Within BEEF-vdW, KNaRu2O6 [C2/c] (remark: not the ground state) is found to have a maximum local spin moment of 0.608 μ_B. YSc4Ir5 [P4/mmm, tetragonal] was studied in DFT-PBEsol, where its volume equals 16.8 Å³/atom.